First-principles data

α-cristobalite SiO₂(101) with a single-silanol density of 4.9 nm⁻², band of the antisymmetric C-H stretch of CH3 bonded to O (6 modes per cell) at the reacting site before the step O-Hf(OMe)3* + H2S → O-Hf(OMe)2(SH)* + MeOH (earlier: Hf(OMe)4 monomer binds at O-H and loses OMe as MeOH), 1.6 nm² surface cell / PBEsol (remark: such values missed their lab check in r2SCAN+rVV10) / harmonic wavenumber (intensity-weighted mean) 2988 cm-1